Computed values

tetragonal Ag₆CdIn (P4/mmm) by OFR2 => volume 18 Å³/atom
tetragonal MnFeCo₄Ga₂ (P4/mmm) by r²SCAN => volume 11 Å³/atom